DFT results

Q: What does r2SCAN give for BP:Be ([Be] = 10^18.25 cm⁻³, growth temperature 1100 °C, anion share 1)?
A: The log10 of the holes per cm³ is 18.04, the acceptor level is 0.0727 eV, the log10 of the compensating charge per cm³ is 14.1 and the supersaturation is 0.0106 eV.

Task: estimate the r²SCAN result for LaRhSb [F-43m] (remark: the magnetic order is undecided).
Answer: magnetic moment 0.2 μB/atom